DFT results

Crystal & Symmetry & Functional & Formation energy [eV/atom] & experiment \\
\hline
YCo$_{3}$Si$_{2}$ & P6/mmm, hexagonal & DFT-r2SCAN & -0.59 & - \\
Na$_{2}$B$_{2}$F$_{7}$(BF$_{4}$) & P1, triclinic & DFT-PBEsol & -2.92 & - \\
sodium tetratungstate & I4/mmm, tetragonal & r2SCAN+U & -2.19 & Na2W4O13 (P-1): formation enthalpy -4311 kJ/mol, or -2.352 eV/atom \\
BaFe$_{2}$S$_{3}$ & Amm2, orthorhombic & DFT-r2SCAN & -1.24 & - \\
GdBi$_{2}$ & C2/m, monoclinic & DFT-r2SCAN & -0.64 & - \\
LiNiPt2O6 & C2/m & r2SCAN+U & -1.01 & - \\
nickel(II) chloride & Fd$\bar{3}$m, cubic & r2SCAN+rVV10 & -1.13 & NiCl2 (R-3m): formation enthalpy -305.3 kJ/mol (298 K) \\
Co$_{2}$P$_{3}$O$_{10}$ & P2$_{1}$, monoclinic & r2SCAN+U & -2.09 & - \\
BaSrSiO$_{4}$ & Cmc2$_{1}$, orthorhombic & DFT-r2SCAN & -3.19 & - \\
SrZnSbH & Pmn2$_{1}$, orthorhombic & DFT-HSE06 & -0.68 & - \\
Ba$_{2}$FeH$_{6}$ & Fm$\bar{3}$m, cubic & DFT-PBE & -0.47 & - \\
Hg$_{3}$ZnI$_{4}$ & P$\bar{1}$, triclinic & r2SCAN+D4 & -0.39 & - \\